Relaxed structures from a DFT study of Mn on Zr's site in HfZrO4 (P21)

They can include metastable forms and reference structures, such as a clean host or a free molecule. Learned potentials proposed many of the starting structures, and made any amorphous part.

A periodic cell (Hf32MnO128Zr31, charge -2, atomic moments summing to 4.8 μB), relaxed in r2SCAN:
192
Lattice="10.1016 -10.1551 -0.0009 -10.1016 -10.1551 0.0009 -10.097 0 -10.5312" pbc="T T T"
Hf -13.98 -10.147 -10.355
Hf -8.922 -10.137 -10.359
Hf -3.863 -10.148 -10.353
Hf -13.976 -5.066 -10.353
Hf -8.916 -5.067 -10.355
Hf -8.918 -15.256 -10.324
Hf -13.959 -15.236 -10.349
Hf -19.029 -10.14 -10.33
O -7.84 -16.954 -9.858
O -7.915 -1.856 -9.857
O -2.851 -11.958 -9.836
O -12.94 -11.95 -9.83
O -7.887 -11.921 -9.833
O -12.932 -6.865 -9.82
O -7.894 -6.875 -9.828
O -2.87 -6.9 -9.845
O -0.239 -8.925 -9.353
O -5.229 -13.952 -9.344
O -10.278 -13.925 -9.323
O -15.342 -8.873 -9.325
O -10.291 -8.866 -9.321
O -5.251 -8.882 -9.332
O -10.292 -3.808 -9.33
O -5.236 -3.806 -9.332
O -10.347 -16.458 -9.204
O -5.192 -16.488 -9.115
O -15.324 -11.426 -9.126
O -10.277 -11.396 -9.128
O -5.226 -11.418 -9.117
O -0.185 -11.438 -9.124
O -10.271 -6.335 -9.118
O -5.233 -6.342 -9.123
O -7.932 -19.755 -8.615
O -12.98 -14.534 -8.602
O -7.924 -14.467 -8.611
O -2.881 -14.519 -8.602
O -2.897 -9.456 -8.597
O -12.988 -9.443 -8.607
O -7.941 -9.437 -8.603
O -7.942 -4.383 -8.597
Mn -8.844 -17.82 -8.069
Zr -13.953 -12.695 -8.06
Zr -8.917 -12.665 -8.066
Zr -3.861 -12.684 -8.055
Zr -8.91 -7.596 -8.058
Zr -3.857 -7.613 -8.066
Zr -8.907 -2.52 -8.069
Zr -13.964 -7.6 -8.049
Zr -11.232 -15.26 -7.742
Zr -6.271 -15.268 -7.717
Zr -16.346 -10.149 -7.729
Zr -11.281 -10.131 -7.725
Zr -6.229 -10.142 -7.73
Zr -1.134 -10.095 -7.729
Zr -11.278 -5.06 -7.729
Zr -6.223 -5.063 -7.729
O -12.254 -11.966 -7.189
O -7.209 -11.964 -7.179
O -2.15 -11.979 -7.19
O -12.239 -6.907 -7.187
O -7.199 -6.907 -7.186
O -2.171 -6.915 -7.19
O -7.183 -1.867 -7.194
O -7.159 -17.027 -7.146
O -4.876 -13.96 -6.669
O -9.91 -13.929 -6.673
O -14.957 -8.877 -6.661
O -9.914 -8.868 -6.662
O -4.876 -8.877 -6.666
O -9.913 -3.798 -6.669
O -4.867 -3.804 -6.67
O 0.18 -8.876 -6.608
O -4.806 -16.496 -6.453
O -14.942 -11.425 -6.455
O -9.907 -11.399 -6.46
O -4.851 -11.413 -6.458
O 0.213 -11.416 -6.472
O -9.895 -6.332 -6.462
O -4.853 -6.338 -6.459
O 0.103 -6.266 -6.377
O -2.195 -14.483 -5.963
O -12.299 -9.401 -5.96
O -7.253 -9.402 -5.961
O -2.213 -9.409 -5.969
O -7.242 -4.343 -5.958
O -2.21 -4.305 -5.969
O -7.259 -14.468 -5.95
O 2.876 -9.433 -5.947
Hf -6.239 -17.757 -5.462
Hf -11.274 -12.688 -5.44
Hf -6.222 -12.688 -5.437
Hf -1.17 -12.674 -5.447
Hf -11.269 -7.601 -5.43
Hf -6.217 -7.604 -5.427
Hf -1.15 -7.607 -5.441
Hf -6.222 -2.531 -5.431
Hf -8.937 -15.23 -5.096
Hf -3.876 -15.218 -5.094
Hf -13.984 -10.14 -5.092
Hf -8.925 -10.146 -5.088
Hf -3.871 -10.145 -5.096
Hf 1.159 -10.112 -5.113
Hf -8.925 -5.062 -5.093
Hf -3.86 -5.07 -5.098
O -2.835 -17.017 -4.555
O 2.2 -11.95 -4.573
O -7.896 -11.943 -4.561
O -2.847 -11.948 -4.564
O -7.899 -6.867 -4.57
O -2.842 -6.863 -4.556
O -2.843 -1.787 -4.561
O 2.198 -6.871 -4.547
O -5.242 -13.946 -4.063
O -0.193 -13.944 -4.072
O -10.291 -8.87 -4.062
O -5.244 -8.872 -4.063
O 4.864 -8.871 -4.058
O -5.237 -3.797 -4.067
O -0.195 -3.794 -4.064
O -0.206 -8.864 -4.032
O -5.223 -16.487 -3.858
O -0.175 -16.487 -3.87
O -10.279 -11.41 -3.856
O -5.228 -11.412 -3.855
O -0.182 -11.405 -3.869
O 4.873 -11.412 -3.858
O -5.229 -6.333 -3.859
O -0.17 -6.336 -3.813
O -2.885 -19.593 -3.344
O -7.943 -14.513 -3.324
O -2.887 -14.515 -3.338
O 2.16 -14.516 -3.347
O -7.941 -9.443 -3.34
O -2.895 -9.445 -3.337
O 2.154 -9.44 -3.34
O -2.889 -4.362 -3.336
Zr -3.858 -17.755 -2.79
Zr -8.916 -12.673 -2.791
Zr -3.863 -12.676 -2.794
Zr 1.188 -12.672 -2.803
Zr -8.913 -7.594 -2.792
Zr -3.866 -7.595 -2.797
Zr 1.188 -7.599 -2.784
Zr -3.863 -2.518 -2.796
Zr -6.231 -15.218 -2.47
Zr -1.174 -15.218 -2.462
Zr -11.282 -10.134 -2.451
Zr -6.232 -10.134 -2.455
Zr -1.18 -10.132 -2.463
Zr 3.87 -10.131 -2.473
Zr -6.234 -5.057 -2.459
Zr -1.181 -5.06 -2.458
O -2.149 -17.051 -1.914
O -7.198 -11.984 -1.924
O -2.152 -11.977 -1.923
O 2.896 -11.973 -1.927
O -7.186 -6.912 -1.947
O -2.157 -6.903 -1.911
O 2.9 -6.899 -1.914
O -2.153 -1.829 -1.92
O -4.865 -13.956 -1.403
O 0.176 -13.946 -1.41
O -9.918 -8.867 -1.4
O -4.857 -8.881 -1.404
O 0.183 -8.874 -1.387
O 5.231 -8.873 -1.4
O -4.862 -3.796 -1.408
O 0.187 -3.798 -1.397
O -4.851 -16.488 -1.196
O 0.226 -16.487 -1.229
O -9.905 -11.412 -1.195
O -4.851 -11.414 -1.195
O 0.2 -11.408 -1.199
O 5.245 -11.411 -1.194
O -4.853 -6.333 -1.191
O 0.196 -6.334 -1.178
O -2.198 -14.484 -0.697
O 2.845 -14.47 -0.714
O -7.255 -9.399 -0.701
O -2.2 -9.409 -0.691
O 2.848 -9.398 -0.702
O 7.891 -9.415 -0.709
O -2.195 -4.332 -0.69
O 2.863 -4.344 -0.692
Hf -6.22 -12.693 -0.166
Hf -1.162 -12.689 -0.167
Hf 3.877 -12.693 -0.166
Hf -6.238 -7.599 -0.151
Hf -1.173 -7.606 -0.16
Hf 3.887 -7.604 -0.168
Hf -1.168 -2.526 -0.161
Hf -1.135 -17.749 -0.137

A periodic cell (Hf32MnO128Zr31, atomic moments summing to 2.9 μB), relaxed in r2SCAN:
192
Lattice="10.1016 -10.1551 -0.0009 -10.1016 -10.1551 0.0009 -10.097 0 -10.5312" pbc="T T T"
Hf -19.008 -10.164 -10.405
Hf -13.958 -10.168 -10.363
Hf -3.87 -10.159 -10.357
Hf -8.924 -10.148 -10.361
Hf -13.985 -5.072 -10.357
Hf -8.928 -5.066 -10.351
Hf -8.939 -15.263 -10.314
Hf -13.969 -15.22 -10.346
O -7.936 -17.155 -9.813
O -12.94 -11.96 -9.832
O -2.852 -11.956 -9.828
O -7.896 -11.939 -9.835
O -12.96 -6.871 -9.822
O -7.89 -6.863 -9.818
O -2.806 -6.842 -9.817
O -7.879 -1.769 -9.82
O -10.184 -18.989 -9.347
O -10.309 -13.987 -9.337
O -5.254 -13.97 -9.324
O -15.332 -8.9 -9.339
O -10.29 -8.875 -9.332
O -5.235 -8.887 -9.334
O -10.298 -3.782 -9.323
O -5.246 -3.806 -9.331
O -5.262 -16.517 -9.135
O -15.31 -11.436 -9.122
O -10.284 -11.422 -9.133
O -5.221 -11.423 -9.117
O -0.175 -11.381 -9.142
O -10.286 -6.333 -9.103
O -5.222 -6.345 -9.125
O -10.14 -16.544 -8.977
O -7.921 -19.572 -8.607
O -12.989 -14.532 -8.597
O -7.94 -14.496 -8.621
O -2.899 -14.529 -8.605
O -12.984 -9.435 -8.614
O -7.939 -9.442 -8.608
O -2.851 -9.417 -8.632
O -7.949 -4.354 -8.598
Mn -8.813 -17.949 -8.308
Zr -13.942 -12.71 -8.053
Zr -8.924 -12.672 -8.064
Zr -13.976 -7.609 -8.066
Zr -8.916 -7.598 -8.059
Zr -3.864 -7.6 -8.058
Zr -8.923 -2.509 -8.066
Zr -3.857 -12.69 -8.047
Zr -11.246 -15.263 -7.697
Zr -6.289 -15.254 -7.745
Zr -16.298 -10.169 -7.731
Zr -11.279 -10.132 -7.73
Zr -6.23 -10.147 -7.731
Zr -1.133 -10.074 -7.737
Zr -6.238 -5.067 -7.73
Zr -11.289 -5.05 -7.721
O -7.409 -17.148 -7.271
O -12.258 -11.952 -7.186
O -7.212 -11.98 -7.189
O -2.143 -11.961 -7.198
O -12.288 -6.883 -7.173
O -7.21 -6.904 -7.18
O -2.194 -6.909 -7.174
O -7.207 -1.832 -7.19
O 0.263 -8.733 -6.787
O -4.89 -13.982 -6.681
O -9.919 -13.912 -6.675
O -14.968 -8.894 -6.683
O -9.922 -8.861 -6.667
O -4.851 -8.886 -6.67
O -9.924 -3.772 -6.662
O -4.891 -3.803 -6.671
O -4.961 -16.524 -6.474
O -14.951 -11.425 -6.456
O -9.903 -11.392 -6.467
O -4.849 -11.428 -6.46
O 0.204 -11.36 -6.479
O -9.92 -6.322 -6.451
O -4.864 -6.337 -6.452
O 0.004 -6.192 -6.272
O -7.266 -14.506 -5.972
O -2.222 -14.467 -5.966
O 2.886 -9.467 -5.963
O -12.306 -9.397 -5.965
O -7.245 -9.407 -5.967
O -2.15 -9.425 -5.978
O -7.262 -4.332 -5.96
O -2.241 -4.27 -5.973
Hf -6.3 -17.803 -5.464
Hf -11.277 -12.68 -5.44
Hf -6.228 -12.701 -5.445
Hf -1.171 -12.664 -5.447
Hf -11.281 -7.605 -5.431
Hf -6.222 -7.61 -5.428
Hf -1.164 -7.588 -5.424
Hf -6.229 -2.534 -5.43
Hf -8.947 -15.221 -5.075
Hf -3.906 -15.241 -5.109
Hf -13.981 -10.144 -5.093
Hf -8.923 -10.143 -5.096
Hf -3.855 -10.149 -5.106
Hf 1.192 -10.131 -5.108
Hf -8.933 -5.065 -5.086
Hf -3.877 -5.06 -5.094
O -2.865 -17.023 -4.575
O -7.894 -11.948 -4.566
O -2.842 -11.944 -4.565
O 2.195 -11.949 -4.567
O -7.899 -6.869 -4.555
O 2.186 -6.873 -4.563
O -2.844 -1.774 -4.552
O -2.841 -6.843 -4.55
O -5.246 -13.954 -4.073
O -0.206 -13.949 -4.066
O -10.297 -8.873 -4.07
O -5.232 -8.881 -4.074
O -0.171 -8.874 -4.096
O 4.841 -8.866 -4.081
O -5.251 -3.796 -4.062
O -0.21 -3.792 -4.058
O -5.246 -16.49 -3.862
O -10.274 -11.411 -3.862
O -5.218 -11.42 -3.868
O -0.178 -11.41 -3.874
O 4.868 -11.413 -3.858
O -0.182 -16.492 -3.845
O -5.241 -6.342 -3.85
O -0.161 -6.346 -3.754
O -2.906 -14.536 -3.352
O -2.878 -9.432 -3.358
O -2.902 -19.589 -3.338
O -7.939 -14.51 -3.321
O 2.151 -14.522 -3.334
O -7.935 -9.433 -3.343
O 2.166 -9.447 -3.345
O -2.902 -4.361 -3.33
Zr -3.886 -17.747 -2.804
Zr -8.916 -12.685 -2.799
Zr -3.86 -12.69 -2.802
Zr 1.175 -12.679 -2.796
Zr -8.92 -7.603 -2.795
Zr -3.862 -7.597 -2.802
Zr 1.19 -7.607 -2.771
Zr -3.871 -2.526 -2.795
Zr -6.233 -15.218 -2.463
Zr -1.197 -15.22 -2.462
Zr -6.223 -10.153 -2.482
Zr -11.291 -10.143 -2.482
Zr -1.178 -10.144 -2.479
Zr 3.867 -10.147 -2.464
Zr -6.243 -5.067 -2.454
Zr -1.189 -5.062 -2.451
O -2.162 -17.073 -1.923
O -7.208 -11.981 -1.918
O -2.15 -11.985 -1.929
O 2.894 -11.999 -1.92
O -7.228 -6.903 -1.886
O -2.168 -6.902 -1.901
O 2.897 -6.896 -1.911
O -2.161 -1.821 -1.918
O -4.872 -13.955 -1.402
O 0.184 -13.966 -1.398
O -9.918 -8.887 -1.421
O -4.866 -8.882 -1.41
O 0.173 -8.882 -1.407
O 5.236 -8.882 -1.404
O -4.883 -3.804 -1.398
O 0.178 -3.799 -1.393
O -4.849 -16.495 -1.188
O 0.165 -16.499 -1.151
O -9.905 -11.421 -1.207
O -4.849 -11.42 -1.203
O 0.198 -11.417 -1.203
O 5.241 -11.422 -1.19
O -4.855 -6.344 -1.2
O 0.187 -6.343 -1.154
O -2.211 -14.481 -0.71
O 2.842 -14.526 -0.671
O -7.232 -9.431 -0.708
O -2.2 -9.417 -0.705
O 2.843 -9.402 -0.703
O 7.924 -9.416 -0.685
O -2.215 -4.323 -0.684
O 2.846 -4.326 -0.685
Hf -1.179 -17.778 -0.164
Hf -6.214 -12.691 -0.169
Hf -1.167 -12.696 -0.173
Hf 3.87 -12.701 -0.157
Hf -6.196 -7.64 -0.177
Hf -1.183 -7.611 -0.158
Hf 3.88 -7.608 -0.164
Hf -1.18 -2.527 -0.166

A periodic cell (Hf16MnO64Zr15, charge +3), relaxed in HSE06 with forces of up to 0.19 eV/Å left:
96
Lattice="-0.0046 0 10.5321 10.0993 0 5.2652 -0.0023 10.1551 5.266" pbc="T T T"
O 2.152 0.951 1.865
Mn 1.252 2.404 2.279
O 2.32 3.137 3.174
O 0.261 1.638 3.402
O 5.221 1.254 3.854
O 0.178 6.371 3.89
O 2.833 0.773 4.479
O 2.829 5.836 4.528
Hf 3.896 2.442 5.233
Hf 1.166 5.104 5.494
O 2.218 3.309 5.923
O 7.295 3.305 6.005
O 2.263 8.496 6.045
O 9.925 1.268 6.312
O 4.896 1.238 6.493
O 4.875 6.322 6.463
O 4.887 3.772 6.716
O 7.252 0.757 7.125
O 2.285 0.752 7.15
O 7.214 5.771 7.184
O 2.205 5.885 7.2
Zr 1.21 2.495 7.716
Zr 6.277 7.563 7.727
Zr 1.18 7.657 7.736
Zr 6.246 2.549 7.762
Zr 8.904 0.028 7.975
Zr 3.864 5.084 8.066
Zr 3.932 10.103 8.066
Zr 8.91 5.064 8.184
O 2.816 3.316 8.646
O 7.915 3.261 8.625
O 7.931 8.344 8.608
O 2.854 8.394 8.66
O 0.115 1.249 8.956
O 5.251 1.261 9.129
O 5.206 6.351 9.122
O 0.21 6.398 9.152
O 5.224 3.806 9.338
O 5.229 8.889 9.308
O 0.213 9.054 9.289
O 0.036 3.822 9.505
O 7.985 0.763 9.745
O 10.007 3.982 9.652
O 2.846 0.74 9.774
O 7.842 5.886 9.797
O 2.861 5.799 9.851
Hf 3.882 2.498 10.338
Hf 3.9 7.593 10.358
Hf 8.935 7.628 10.369
Hf 8.835 2.574 10.464
Hf 1.205 5.042 10.708
Hf 6.204 5.1 10.7
Hf 6.238 10.11 10.695
Hf 1.318 10.035 10.757
O 2.071 3.083 11.182
O 7.173 3.33 11.262
O 2.243 8.298 11.299
O 7.264 8.369 11.257
O 10.031 1.227 11.539
O 4.847 1.232 11.739
O 4.862 6.353 11.771
O 9.895 6.362 11.78
O 9.941 8.907 11.91
O 4.734 3.79 11.972
O 4.902 8.866 11.953
O 9.931 3.767 12.146
O 0.16 3.641 12.33
O 7.29 0.847 12.364
O 2.187 5.733 12.462
O 7.218 5.809 12.452
Zr 6.149 2.551 12.991
Zr 1.202 7.542 13.048
Zr 6.293 7.62 13.025
Zr 3.921 5.207 13.327
Zr 8.9 5.103 13.392
Zr 3.914 10.103 13.357
O 7.756 3.341 13.908
O 2.881 8.319 13.903
O 7.972 8.376 13.874
O 5.254 6.357 14.4
O 4.971 3.787 14.599
O 0.192 8.885 14.562
O 5.256 8.875 14.617
O 7.869 0.684 14.985
O 7.87 5.898 15.091
Hf 8.796 2.429 15.521
Hf 8.963 7.622 15.63
Hf 3.879 7.617 15.667
Hf 1.148 10.153 15.853
Hf 6.234 5.058 15.977
Hf 6.285 10.151 15.952
O 7.332 8.427 16.546
O 9.893 6.211 17.026
O 9.984 8.799 17.212
O 4.936 8.863 17.227
Zr 8.888 10.083 18.485

A periodic cell (Hf16MnO64Zr15, charge +3), relaxed in HSE06 with forces of up to 0.13 eV/Å left:
96
Lattice="-0.0046 0 10.5321 10.0993 0 5.2652 -0.0023 10.1551 5.266" pbc="T T T"
O 2.158 0.783 1.932
Mn 1.061 2.262 2.194
O 2.489 3.169 3.196
O 0.157 1.482 3.613
O 5.227 1.263 3.81
O 0.195 6.403 3.873
O 2.88 0.719 4.531
O 7.921 0.743 4.539
O 2.843 5.791 4.524
Hf 3.848 2.472 5.13
Hf 1.158 5.098 5.474
O 2.184 3.281 5.922
O 7.233 3.298 5.999
O 2.24 8.392 6.011
O 4.878 1.253 6.44
O 10.006 1.284 6.389
O 4.874 6.322 6.478
O 4.809 3.785 6.658
O 7.269 0.793 7.144
O 2.244 0.743 7.177
O 2.183 5.839 7.205
O 7.229 5.779 7.18
Zr 6.131 2.52 7.642
Zr 1.177 7.643 7.744
Zr 1.213 2.512 7.753
Zr 6.269 7.579 7.754
Zr 8.909 0.02 8.045
Zr 3.85 5.099 8.069
Zr 8.986 5.137 8.102
Zr 3.887 10.112 8.054
O 7.854 3.275 8.645
O 2.863 8.353 8.639
O 7.925 8.377 8.631
O 2.862 3.289 8.691
O 5.245 1.25 9.088
O 0.159 1.278 9.056
O 5.198 6.342 9.132
O 0.191 6.378 9.155
O 5.315 3.795 9.267
O 5.237 8.881 9.329
O 0.193 8.967 9.32
O 0.167 3.806 9.459
O 10.063 3.974 9.544
O 7.97 0.735 9.811
O 2.865 0.77 9.813
O 2.841 5.81 9.845
O 7.858 5.881 9.786
Hf 4.01 2.481 10.291
Hf 8.967 2.535 10.448
Hf 3.886 7.613 10.366
Hf 8.933 7.639 10.376
Hf 6.234 5.113 10.69
Hf 1.14 5.152 10.705
Hf 1.26 10.102 10.712
Hf 6.254 10.122 10.675
O 7.231 3.317 11.193
O 2.138 3.172 11.276
O 2.223 8.354 11.28
O 7.262 8.375 11.27
O 4.899 1.232 11.71
O 10.007 1.246 11.662
O 4.858 6.346 11.765
O 9.889 6.358 11.769
O 4.741 3.768 11.913
O 9.939 8.911 11.932
O 4.897 8.876 11.96
O 9.938 3.776 12.096
O 7.284 0.808 12.42
O 2.166 5.785 12.439
O 7.217 5.798 12.449
Zr 6.199 2.537 12.983
Zr 1.192 7.624 13.026
Zr 6.261 7.623 13.022
Zr 3.881 5.169 13.311
Zr 3.877 10.096 13.331
Zr 8.9 5.104 13.362
O 7.843 3.316 13.912
O 2.875 8.341 13.914
O 7.932 8.372 13.897
O 5.235 6.349 14.393
O 5.048 3.791 14.552
O 0.196 8.898 14.579
O 5.247 8.875 14.616
O 7.886 5.858 15.092
Hf 8.867 2.526 15.603
Hf 8.932 7.649 15.63
Hf 3.899 7.597 15.66
Hf 1.218 10.1 15.904
Hf 6.218 5.072 15.965
Hf 6.29 10.121 15.97
O 7.287 8.382 16.552
O 9.889 6.331 17.029
O 4.908 8.855 17.233
O 9.952 8.868 17.218
O 9.953 3.691 17.409
Zr 8.922 10.144 18.563

A periodic cell (Hf16MnO64Zr15, charge +2, net moment 1 μB), relaxed in HSE06 with forces of up to 0.19 eV/Å left:
96
Lattice="-0.0046 0 10.5321 10.0993 0 5.2652 -0.0023 10.1551 5.266" pbc="T T T"
O 2.177 0.704 1.918
O 0.172 3.786 2.086
Mn 1.228 2.262 2.232
O 2.606 3.116 3.271
O 0.252 1.412 3.666
O 5.244 1.259 3.838
O 0.188 6.4 3.88
O 0.011 3.947 4.26
O 2.917 0.69 4.548
O 7.898 0.661 4.481
O 2.854 5.811 4.532
Hf 3.896 2.461 5.158
Hf 1.193 5.149 5.49
O 2.215 3.305 5.879
O 7.307 3.347 5.999
O 2.195 8.373 5.973
O 10.042 1.404 6.389
O 4.9 1.249 6.475
O 4.849 6.339 6.463
O 4.883 3.785 6.71
O 2.229 0.766 7.136
O 7.316 0.81 7.097
O 2.186 5.837 7.204
O 7.193 5.811 7.178
Zr 1.199 2.492 7.705
Zr 6.241 7.601 7.73
Zr 1.166 7.651 7.74
Zr 6.252 2.557 7.751
Zr 8.947 0.053 8.036
Zr 3.867 5.082 8.073
Zr 3.901 10.117 8.064
Zr 8.866 5.139 8.153
O 2.802 3.297 8.641
O 7.864 3.323 8.649
O 2.881 8.32 8.614
O 7.938 8.324 8.59
O 0.129 1.272 9.001
O 5.238 1.266 9.103
O 5.207 6.342 9.118
O 0.194 6.365 9.135
O 5.2 3.806 9.346
O 0.197 8.941 9.298
O 5.239 8.873 9.319
O 0.034 3.826 9.586
O 2.852 0.747 9.778
O 7.933 0.759 9.769
O 7.869 5.886 9.838
O 2.849 5.779 9.861
Hf 3.872 2.511 10.346
Hf 8.874 2.529 10.366
Hf 3.872 7.6 10.37
Hf 8.941 7.656 10.366
Hf 6.222 5.08 10.702
Hf 1.229 10.139 10.66
Hf 6.225 10.109 10.699
Hf 1.219 5.047 10.78
O 7.216 3.296 11.25
O 2.213 8.372 11.246
O 2.135 3.137 11.309
O 7.255 8.366 11.256
O 9.953 1.249 11.628
O 4.851 1.251 11.721
O 4.876 6.345 11.755
O 9.897 6.392 11.772
O 9.925 8.963 11.91
O 4.788 3.795 11.97
O 4.897 8.872 11.953
O 9.962 3.814 12.058
O 7.245 0.774 12.399
O 2.224 5.853 12.449
O 7.227 5.794 12.464
Zr 6.183 2.536 12.968
Zr 1.189 7.612 13.005
Zr 6.285 7.618 13.017
Zr 3.898 5.167 13.317
Zr 3.888 10.13 13.32
Zr 8.909 5.097 13.388
O 7.836 3.281 13.874
O 2.865 8.358 13.884
O 7.949 8.395 13.877
O 5.229 6.357 14.384
O 5.082 3.799 14.597
O 0.189 8.915 14.553
O 5.24 8.882 14.592
O 7.854 5.881 15.073
Hf 8.771 2.423 15.525
Hf 3.875 7.62 15.634
Hf 8.938 7.612 15.623
Hf 1.194 10.136 15.89
Hf 6.242 10.143 15.95
Hf 6.205 5.079 15.97
O 7.278 8.396 16.52
O 9.887 6.26 17.013
O 9.948 8.845 17.18
O 4.888 8.874 17.201
Zr 8.907 10.108 18.496

A periodic cell (Hf16MnO64Zr15, charge +1, net moment 4 μB), relaxed in HSE06 with forces of up to 0.13 eV/Å left:
96
Lattice="-0.0046 0 10.5321 10.0993 0 5.2652 -0.0023 10.1551 5.266" pbc="T T T"
O 2.152 0.733 1.931
Mn 1.133 2.281 2.159
O 2.534 3.2 3.2
O 0.216 1.432 3.655
O 5.24 1.265 3.837
O 0.183 6.394 3.852
O 2.896 0.716 4.547
O 7.931 0.745 4.548
O 2.851 5.809 4.532
Hf 3.891 2.469 5.152
Hf 1.217 0.007 5.409
Hf 1.159 5.104 5.449
O 2.204 3.284 5.886
O 7.243 3.301 5.976
O 2.216 8.368 5.985
O 10.003 1.292 6.406
O 4.889 1.258 6.467
O 4.859 6.335 6.468
O 4.863 3.792 6.709
O 2.219 0.748 7.164
O 7.269 0.759 7.156
O 2.175 5.818 7.208
O 7.214 5.784 7.187
Zr 1.186 2.531 7.733
Zr 6.239 2.554 7.747
Zr 1.171 7.631 7.739
Zr 6.257 7.584 7.742
Zr 8.939 0.036 8.052
Zr 8.948 5.047 8.104
Zr 3.85 5.083 8.083
Zr 3.89 10.129 8.066
O 7.879 3.277 8.628
O 2.872 8.329 8.616
O 7.915 8.383 8.613
O 2.84 3.27 8.653
O 0.17 1.279 9.06
O 5.237 1.269 9.117
O 5.199 6.349 9.121
O 0.187 6.366 9.14
O 5.224 3.807 9.345
O 0.195 8.944 9.314
O 5.227 8.883 9.335
O 0.15 3.813 9.41
O 10.093 3.966 9.526
O 2.871 0.729 9.811
O 7.951 0.727 9.805
O 7.858 5.888 9.805
O 2.846 5.777 9.866
Hf 3.904 2.509 10.359
Hf 8.917 2.562 10.364
Hf 3.863 7.605 10.369
Hf 8.925 7.629 10.352
Hf 6.231 5.089 10.697
Hf 6.252 10.134 10.694
Hf 1.16 5.045 10.763
O 2.202 8.383 11.245
O 7.234 3.308 11.255
O 7.253 8.367 11.251
O 2.169 3.132 11.352
O 4.869 1.25 11.734
O 9.957 1.273 11.664
O 4.864 6.35 11.754
O 9.895 6.37 11.753
O 9.931 8.916 11.925
O 4.811 3.799 11.967
O 4.89 8.882 11.959
O 9.951 3.812 12.06
O 7.25 0.772 12.429
O 2.191 5.836 12.443
O 7.222 5.805 12.457
Zr 6.212 2.551 12.99
Zr 1.178 7.624 12.996
Zr 6.266 7.626 13.011
Zr 8.918 0.003 13.291
Zr 3.871 5.154 13.311
Zr 3.88 10.135 13.327
Zr 8.912 5.1 13.358
O 7.865 3.299 13.907
O 2.869 8.346 13.887
O 7.945 8.36 13.882
O 5.229 6.352 14.379
O 5.077 3.799 14.59
O 0.188 8.901 14.564
O 5.244 8.881 14.603
O 7.881 5.847 15.094
Hf 8.882 2.541 15.613
Hf 3.886 7.605 15.637
Hf 8.934 7.625 15.629
Hf 1.205 10.107 15.905
Hf 6.211 5.071 15.978
Hf 6.257 10.139 15.967
O 7.264 8.368 16.521
O 9.9 6.31 17.009
O 4.894 8.872 17.225
O 9.93 8.882 17.198
O 10.008 3.724 17.352

A periodic cell (Hf16MnO64Zr15, net moment 3 μB), relaxed in HSE06 with forces of up to 0.15 eV/Å left:
96
Lattice="-0.0046 0 10.5321 10.0993 0 5.2652 -0.0023 10.1551 5.266" pbc="T T T"
O 2.198 0.761 1.928
Mn 1.288 2.361 2.229
O 2.669 3.176 3.263
O 0.257 1.422 3.732
O 5.244 1.255 3.831
O 0.17 6.404 3.849
O 2.894 0.687 4.557
O 7.928 0.748 4.564
O 2.835 5.805 4.556
Hf 3.796 2.503 5.071
Hf 1.193 0.025 5.415
Hf 1.15 5.094 5.463
O 2.182 3.291 5.987
O 7.265 3.321 5.988
O 2.209 8.384 5.989
O 4.86 1.276 6.449
O 10.027 1.322 6.457
O 4.851 6.346 6.467
O 4.857 3.812 6.692
O 2.189 0.743 7.178
O 7.267 0.77 7.158
O 2.165 5.829 7.218
O 7.205 5.789 7.192
Zr 6.22 2.562 7.728
Zr 1.17 7.636 7.739
Zr 6.253 7.587 7.746
Zr 1.185 2.546 7.756
Zr 8.962 0.076 8.059
Zr 8.939 5.048 8.107
Zr 3.844 5.081 8.076
Zr 3.905 10.128 8.068
O 7.875 3.264 8.623
O 2.872 8.326 8.61
O 7.915 8.386 8.609
O 2.848 3.275 8.657
O 0.171 1.283 9.097
O 5.239 1.266 9.106
O 5.19 6.347 9.114
O 0.173 6.372 9.136
O 5.225 3.808 9.335
O 0.191 8.948 9.31
O 5.229 8.877 9.342
O 0.131 3.823 9.422
O 10.069 3.978 9.545
O 2.871 0.729 9.811
O 7.955 0.727 9.81
O 7.847 5.896 9.809
O 2.84 5.779 9.867
Hf 3.9 2.514 10.361
Hf 8.916 2.566 10.375
Hf 3.854 7.6 10.376
Hf 8.911 7.636 10.357
Hf 6.218 5.091 10.7
Hf 6.23 10.151 10.703
Hf 1.155 5.05 10.767
O 2.187 8.376 11.238
O 2.149 3.15 11.272
O 7.235 3.308 11.259
O 7.237 8.366 11.252
O 4.879 1.249 11.726
O 9.934 1.282 11.703
O 4.849 6.339 11.746
O 9.889 6.376 11.752
O 4.829 3.791 11.948
O 9.927 8.933 11.934
O 4.881 8.884 11.962
O 9.935 3.815 12.077
O 7.246 0.759 12.434
O 2.168 5.832 12.456
O 7.214 5.801 12.461
Zr 6.221 2.549 12.996
Zr 1.169 7.635 12.997
Zr 6.247 7.611 13.015
Zr 8.918 0.017 13.308
Zr 3.807 5.057 13.322
Zr 3.867 10.15 13.315
Zr 8.899 5.095 13.363
O 7.871 3.286 13.915
O 2.86 8.349 13.88
O 7.931 8.37 13.873
O 5.196 6.33 14.373
O 5.119 3.787 14.592
O 0.183 8.914 14.575
O 5.234 8.877 14.601
O 7.867 5.859 15.09
Hf 8.899 2.532 15.648
Hf 3.866 7.603 15.623
Hf 8.923 7.636 15.619
Hf 1.192 10.141 15.925
Hf 6.198 5.075 15.972
Hf 6.255 10.138 15.96
O 7.252 8.363 16.518
O 9.883 6.328 17.007
O 4.894 8.874 17.223
O 9.917 8.895 17.198
O 10.06 3.767 17.394
